Li2SCl6 (#136) by r²SCAN+rVV10 -> density 2.33 g/cm³, energy above competing phases 108 meV/atom, cohesive energy 2.61 eV/atom
Fe2KSe2 (#12) by r2SCAN -> energy of formation -0.7 eV per atom
W2BiLiO8 (#13) by r²SCANh -> calculated least direct gap 3.37 eV, calculated band gap with spin-orbit coupling 2.87 eV, density 7.79 g/cm³, energy above competing phases 1 meV/atom
InMgSc (#194) by PBEsol -> energy of formation -0.4 eV per atom